Calculated properties

With r²SCAN, we obtain for S dopant at the coincident-lattice interphase boundary between Ru(0001) and body-centred cubic Ta(110) (energetically preferred site, coverage of one solute per 0.76 nm², surface cells matched 6:5, misorientation 19.5°, Ta in-plane strains 0.2% and -1.8%) (remark: an idealized interface, with no sites tried inside the Ta) a solute-to-nearest-Ru distance for the S solute of 2.30 Å, a solute-to-nearest-Ta distance for the S solute of 2.45 Å, a QTAIM charge of the S solute of -0.73 e and a Voronoi atomic volume of segregated S of 13.2 Å^3.